We ran PBEsol on Sc3Rh (Pnma) and found that its density of states within about 0.4 eV of the Fermi level is 1.047 states/eV per atom, its shear modulus (Hill average) is 24.83 GPa, its Young's modulus (Hill average) is 67.36 GPa, its Poisson's ratio (Hill average) is 0.356, its longitudinal speed of sound in a polycrystal is 4.824 km/s and its transverse speed of sound in a polycrystal is 2.278 km/s.
When GaP (F-43m) is measured, the band gap is 2.24 eV (300 K). We ran GW (G0W0 from HSE06) on GaP (gallium phosphide) (P4_2/mnm) and found that its calculated band gap is 2.1 eV.
When a nanosheet of Mg2SeI2 (P-3m1) (1L nanosheet) is calculated with HSE06+D3, the cleavage energy is 0.2 J/m².
When Pb substituting for Sn (site 1 of 4) in Ba2Ga3Sn5 (C222) (1 in 15) is calculated with PBEsol, the density of states within about 0.4 eV of the Fermi level is 0.442 states/eV per atom.
When a (010) film of Al2BAs3 (about 11 Å thick (on the ordered crystal's own axes)) is calculated with mBEEF, the ionization energy is 5.0 eV.
When a K2SnBr4(110) slab (C2/m) (t_film = 8.1 Å) is calculated with HISS, the ionization energy is 6.7 eV.
When Al2BP3 (Cm) is calculated with r2SCAN, the lattice constant a is 18.91 Å, the lattice constant b is 3.621 Å and the lattice constant c is 6.410 Å.
We ran PBEsol on TaTiSi (P4/mbm) and found that its density of states within about 0.4 eV of the Fermi level is 0.615 states/eV per atom, its shear modulus (Hill average) is 127.7 GPa, its Young's modulus (Hill average) is 312.4 GPa, its elastic constant C11 is 325.6 GPa, its elastic constant C12 is 134.2 GPa and its elastic constant C13 is 108.6 GPa.
When a Ta_Pb center in B1 lead selenide (substituted fraction x = 1/16) is calculated with PBEsol+SOC, the largest spin moment on one atom is 0.547 μB and the largest orbital moment on one atom, in size is 0.382 μB.
We ran HSE06 on a CaYCuTe3(010) slab (P2_1/m) (t_film = 6.3 Å) and found that its calculated smallest direct gap is 0.983 eV.
We ran r2SCAN on an Au_Ni center (next to 3 Fe and 9 Ni) in FeCo3Ni8 (P-31m) (substituted fraction x = 1/24) and found that its substitution energy is 0.8 eV.
When Sn4Se5 (I4/m) is calculated with PBEsol+D3(BJ), the density of states within about 0.4 eV of the Fermi level is 0.471 states/eV per atom.
We ran HSE06 on a Ti2GaN MAX phase(10-10) slab (t_film = 5.2 Å) and found that its calculated band gap is 0.0 eV.
We ran HSE06 on Heusler TiFe2Sn and found that its median energy of the optical transitions is 3.762 eV.
When CsCl-type ScRu is calculated with PBEsol, the density of states within about 0.4 eV of the Fermi level is 0.915 states/eV per atom.
We ran HSE06 on Ac4Cu4O4Se3S (I4mm) and found that its energy of mixing from AcCuOS and AcCuOSe in the P4/nmm structure is 0.443 meV/atom.
We ran HSE06 on an Y_Hf center in MnHfF6 (Fm-3m) (substituted fraction x = 1/4) (remark: doubtful: the cell's symmetry or starting geometry may have kept it from a lower structure) and found that its calculated gap between filled and empty levels is 0.000 eV.
We ran HSE06 on the (010) surface of BeZnTe2 (Pmc21) (7.1 Å film) and found that its calculated band gap is 2.8 eV.
When an Ir_Fe center in L12 FePd3 (substituted fraction x = 1/8) is calculated with r2SCAN (remark: doubtful), the net spin moment of the cell is 33.35 μB.
We ran EAM (force field) on Fe2Co3Pt3Ni4 (P-1) and found that its transverse speed of sound in a polycrystal is 1.996 km/s and its elastic Debye temperature is 295.6 K.
We ran PET-OMat-S (machine-learned potential) on Sc5As4S (I4/m) and found that its shear modulus (Hill average) is 54.64 GPa, its Young's modulus (Hill average) is 135.4 GPa, its elastic constant C11 is 181.5 GPa, its elastic constant C12 is 46.41 GPa, its elastic constant C13 is 31.01 GPa and its elastic constant C33 is 199.1 GPa.
When a Sc2BiSbO8(010) slab (Cmmm) (t_film = 10.4 Å) is calculated with HSE06, the ionization energy is 8.4 eV.
When the (010) surface of Y2RhSi2 (C2/m) (4.2 Å film) is calculated with PBEsol, the density of states within about 0.2 eV of the Fermi level is 0.773 states/eV per atom.
When ordered Mg0.5Zn0.5Ge0.5Si0.5O3 (Cc) is calculated with PBEsol (remark: doubtful), the hole mass (harmonic mean over directions) is 3.737 m_e.